{"compound": "(0 1 0)-oriented PtCu3 surface", "space_group": "C2/m, No. 12", "system": "slab thickness = 8.1 Å", "method": "DFT (PBEsol)", "density of states within about 0.2 eV of the Fermi energy [states/eV per atom]": 0.343}
{"compound": "(11-20)-oriented ZnSiAsSb surface", "space_group": "R3m, No. 160", "system": "slab thickness = 6.1 Å", "method": "DFT (PBEsol)", "density of states within about 0.2 eV of the Fermi energy [states/eV per atom]": 0.449}
{"compound": "CrB-type CaSi", "space_group": "Cmcm", "system": "(001) surface, 9.7 Å film", "method": "r2SCAN meta-GGA", "remark": "doubtful", "density of states within about 0.2 eV of the Fermi energy [states/eV per atom]": 0.211}
{"compound": "rock-salt InN", "space_group": "Fm-3m", "system": "(001) surface, 14.1 Å film", "method": "PW91", "density of states within about 0.2 eV of the Fermi energy [states/eV per atom]": 0.077}
{"compound": "rutile VO2", "space_group": "P42/mnm", "system": "(100) surface, 6.9 Å film", "method": "DFT (PBE)", "density of states within about 0.2 eV of the Fermi energy [states/eV per atom]": 0.415, "spin polarization around the Fermi energy [%]": 95.54, "maximum local spin moment [μB]": 1.485}
{"compound": "(1 0 0)-oriented LaGeSn surface", "space_group": "I-4m2, No. 119", "system": "slab thickness = 6.5 Å", "method": "DFT-LDA", "density of states within about 0.2 eV of the Fermi energy [states/eV per atom]": 0.594}
{"compound": "(1 0 0)-oriented La2Bi surface", "space_group": "I4/mmm, No. 139", "system": "slab thickness = 4.6 Å", "method": "AM05", "density of states within about 0.2 eV of the Fermi energy [states/eV per atom]": 2.054}
{"compound": "AlCu", "space_group": "C2/m", "system": "(001) surface, 13.0 Å film", "method": "r2SCAN meta-GGA", "density of states within about 0.2 eV of the Fermi energy [states/eV per atom]": 0.233}
{"compound": "(0 0 1)-oriented Mo2Re surface", "space_group": "Fmmm, No. 69", "system": "slab thickness = 19.9 Å", "method": "DFT (PBEsol)", "density of states within about 0.2 eV of the Fermi energy [states/eV per atom]": 1.004}
{"compound": "TiNbB2", "space_group": "Amm2", "method": "r2SCAN meta-GGA", "density of states within about 0.2 eV of the Fermi energy [states/eV per atom]": 0.381, "average Fermi velocity [10⁵ m/s]": 4.666}
{"compound": "(1 0 1)-oriented Zr2Si surface", "space_group": "I4/mcm, No. 140", "system": "slab thickness = 10.3 Å", "method": "DFT (PBEsol)", "density of states within about 0.2 eV of the Fermi energy [states/eV per atom]": 0.789}
{"compound": "Ta2W2Mo", "space_group": "Cm", "method": "DFT (PBEsol)", "density of states within about 0.2 eV of the Fermi energy [states/eV per atom]": 0.504}
{"compound": "(0 0 1)-oriented eta-AuSn4 surface", "space_group": "Ccce, No. 68", "system": "slab thickness = 13.1 Å", "method": "optB88-vdW", "remark": "doubtful", "density of states within about 0.2 eV of the Fermi energy [states/eV per atom]": 0.528}
{"compound": "CoAuIn4", "space_group": "R-3m, No. 166", "method": "r2SCAN meta-GGA", "density of states within about 0.2 eV of the Fermi energy [states/eV per atom]": 0.579}
{"compound": "Mg3Au", "system": "(0001) film, about 13 Å thick, with Hg for the outermost Mg", "method": "DFT (PBEsol)", "density of states within about 0.2 eV of the Fermi energy [states/eV per atom]": 0.432}
{"compound": "(1 1 0)-oriented B2 CoFe surface", "space_group": "Pm-3m, No. 221", "system": "slab thickness = 6.0 Å", "method": "revPBE", "density of states within about 0.2 eV of the Fermi energy [states/eV per atom]": 0.741, "spin polarization around the Fermi energy [%]": -59.79, "maximum local spin moment [μB]": 2.918}
{"compound": "PtNi3", "system": "(111) film, about 8 Å thick, with Fe for the outermost Pt", "method": "DFT (PBE)", "density of states within about 0.2 eV of the Fermi energy [states/eV per atom]": 1.380, "spin polarization around the Fermi energy [%]": -75.74, "maximum local spin moment [μB]": 3.076}
{"compound": "(1 1 0)-oriented NiAs2 surface", "space_group": "Fm-3m, No. 225", "system": "slab thickness = 8.3 Å", "method": "DFT-LDA", "density of states within about 0.2 eV of the Fermi energy [states/eV per atom]": 0.455}
{"compound": "TaNbW2Mo2", "space_group": "Amm2", "method": "DFT-LDA", "density of states within about 0.2 eV of the Fermi energy [states/eV per atom]": 0.481}
{"compound": "TaNiAl2", "space_group": "I-4m2", "system": "(100) surface, 9.4 Å film", "method": "WC", "density of states within about 0.2 eV of the Fermi energy [states/eV per atom]": 0.715}
{"compound": "1T-TaS2", "space_group": "P-3m1", "system": "sheet, 4 layers", "method": "DFT (PBEsol)", "density of states within about 0.2 eV of the Fermi energy [states/eV per atom]": 0.486}
{"compound": "(1 1 1)-oriented HfIr3 surface", "space_group": "Pm-3m, No. 221", "system": "slab thickness = 9.1 Å", "method": "r2SCAN meta-GGA", "density of states within about 0.2 eV of the Fermi energy [states/eV per atom]": 0.995}
{"compound": "CoGe", "space_group": "Pm-3m", "system": "(110) surface, 10.2 Å film", "method": "DFT (PBEsol)", "density of states within about 0.2 eV of the Fermi energy [states/eV per atom]": 0.652, "spin polarization around the Fermi energy [%]": -3.15, "maximum local spin moment [μB]": 0.626}
{"compound": "WSiC2", "space_group": "P63mc, No. 186", "method": "r²SCAN+SOC", "density of states within about 0.2 eV of the Fermi energy [states/eV per atom]": 0.321}